1. ZrGa2Al3 in C2/c: r2SCAN (remark: elastically unstable) elastic constant (C44) -0.6 GPa, elastic constant (C55) 67.5 GPa, elastic constant (C66) 67.1 GPa, elastic constant (C15) -5.2 GPa, elastic constant (C25) 5.5 GPa, elastic constant (C35) 7.9 GPa
2. NbRh3Zn2 in P4/mmm: r2SCAN computed band gap 0.0 eV
3. AgAuSn3 in C2/c: r2SCAN states at Fermi level with spin-orbit coupling 0.33 per eV per atom
4. FePd2Pt in P4/mmm: r2SCAN resistivity times mean free path along worst axis 19.3 ×10⁻¹⁶ Ω m², spin polarisation of current 12 %
5. Sc3Ni2Zn3 in P-62m: r2SCAN interband ε2 (3 eV) 12, interband ε2 (5 eV) 5.7
6. CaV2O6 in P-31m: r2SCAN quadrupole coupling size (V) 0.907 MHz, highest NQR line (V) 0.194 MHz, field gradient Vzz (O) 0.81 ×10²¹ V/m², field gradient's asymmetry (O) 0.24, quadrupole coupling size (O) 0.500 MHz, highest NQR line (O) 0.148 MHz
7. CeScS3 in Pnma: r2SCAN largest spin moment within a sphere 0.97 μB, best other order less best altermagnet -0.1 meV per magnetic atom
8. U3O8(OH)2 in P-1: r2SCAN electrons per atom (filled shells, H 1s) 0.3, band centre from the valence band top (filled shells, H 1s) -5.26 eV